crystal & symmetry & functional & bulk modulus K [GPa] & measured \\
\hline
tetragonal ZnAlBS$_4$ & I$\bar{4}$ & DFT (r2SCAN) & 69 & - \\
InMg2PSe2 & P3m1 & r²SCAN+rVV10 & 57 & - \\
NaCa2Ni2V2O8(AsO4) & P21/c & r²SCAN+U & 93 & - \\
orthorhombic Fe$_2$B$_5$C$_7$ & Amm2 & DFT-PBEsol & 246 & - \\
Ca3FeN3 & P63/m & DFT (r2SCAN) & 85 & - \\
scheelite-type lutetium lithium fluoride & - & DFT (r2SCAN) & 93 & bulk modulus 85 GPa (tetragonal I4_1/a, Birch-Murnaghan fit to experimental P-V data) \\
cubic RaPo & Fm$\bar{3}$m & DFT (r2SCAN) & 26 & - \\
tetragonal Li$_2$AgTaTe$_4$ & P$\bar{4}$2m & DFT (r2SCAN) & 11 & - \\
CaScAsF2 & P3m1 & DFT (r2SCAN) & 79 & - \\
orthorhombic Rb$_2$CuNbTe$_4$ & Pca2$_1$ & DFT (r2SCAN) & 14 & - \\
rhombohedral TlPb$_6$BiNiSi$_6$O$_{21}$ & R32 & DFT (r2SCAN) & 48 & - \\
KO4ScZn2 & R-3m & DFT (r2SCAN) & 123 & - \\
orthorhombic NaCdSb & Pnma & DFT (r2SCAN) & 36 & - \\
rhombohedral SnSb$_2$Te$_4$ & R$\bar{3}$m & r²SCAN+rVV10 & 34 & - \\
monoclinic Sc$_6$ZrN$_7$ & C2/m & DFT (r2SCAN) & 221 & - \\
tetragonal K$_3$MgP & P4/nmm & DFT (r2SCAN) & 9 & - \\
monoclinic PbSe$_3$ & P2$_1$/m & r²SCAN+rVV10 & 20 & - \\
rhombohedral GaCrF$_6$ & R$\bar{3}$ & r²SCAN+U & 43 & - \\
cubic LiZrIrSn & F$\bar{4}$3m & r²SCAN+rVV10 & 154 & - \\
monoclinic Pb$_7$Sb$_2$F$_{20}$ & C2/m & r²SCAN+rVV10 & 61 & - \\
X1-neodymium oxyorthosilicate & - & DFT (r2SCAN) & 114 & - \\
trigonal Cu$_7$S$_3$Cl$_4$ & P3m1 & DFT (r2SCAN) & 36 & - \\
YScTe2 & Pmma & DFT (r2SCAN) & 65 & - \\
hexagonal ordered Ga$_{0.5}$Al$_{0.5}$Te & P6$_3$mc & r²SCAN+rVV10 & 26 & - \\
Bi2MoTe2 & R-3m & r²SCAN+rVV10 & 39 & - \\
tetragonal Sc$_2$InGe$_2$ & P4/mbm & DFT (r2SCAN) & 80 & - \\
Fe2Co7Si3 & Immm & DFT (r2SCAN) & 239 & - \\
trigonal Ca$_9$Sn$_3$O$_2$ & P$\bar{3}$m1 & DFT (r2SCAN) & 49 & - \\
TlBiP2Se6 & P21 & DFT (r2SCAN) & 17 & - \\
triclinic FeRuP$_8$ & P$\bar{1}$ & DFT (r2SCAN) & 137 & - \\
tetragonal Y$_5$AsTe$_4$ & I4/mmm & r²SCAN+rVV10 & 67 & - \\
tetragonal Sr$_8$Ti$_8$N$_{15}$ & P$\bar{4}$m2 & DFT (r2SCAN) & 121 & - \\